PET-OMat-S (machine-learned potential) predicts that tetragonal TbRu₂B₂ (I4/mmm) (remark: without LO-TO splitting) has an ω_max(Γ) of 571 cm-1.
GGA-PBEsol predicts that trigonal Ga₃Al₃P₂Sb₄ (P3m1) (remark: without LO-TO splitting) has an ω_max(Γ) of 412 cm-1.
r²SCAN predicts that tetragonal Hg₃Zn₄Se₇ (I4̄m2) (remark: without LO-TO splitting) has an ω_max(Γ) of 224 cm-1.
rVV10 predicts that orthorhombic ordered CdSnS₁.₅Te₀.₅ (Amm2) (lattice fixed to that of Pb₂Sn₂S₃Te) (remark: without LO-TO splitting) has an ω_max(Γ) of 220 cm-1.
GGA-PBEsol gives hexagonal LiCuSe (P6̄m2) (remark: without LO-TO splitting) an ω_max(Γ) of 241 cm-1.
rVV10 predicts that trigonal ordered W₀.₅Mo₀.₅S₁.₇₅Se₀.₂₅ (P3m1) (+1.5% biaxial strain in (0001), no Poisson relaxation) (remark: without LO-TO splitting) has an ω_max(Γ) of 433 cm-1.
GGA-PBEsol predicts that cubic ScCuPb (F4̄3m) (lattice fixed to that of ScAuPb) (remark: without LO-TO splitting) has an ω_max(Γ) of 165 cm-1.
GGA-PBEsol predicts that orthorhombic Ag₂GeTe₂Se (Cmc2₁) (remark: without LO-TO splitting) has an ω_max(Γ) of 232 cm-1.